Simulation summary

Formula	Symmetry	Functional	Magnetization M [Bohr magnetons per atom]
Ga2AlS4	P-3m1	r²SCAN+rVV10	0.00
Mg7Mn8Sc4O21	C2/m, no. 12	HSE06 hybrid DFT	0.00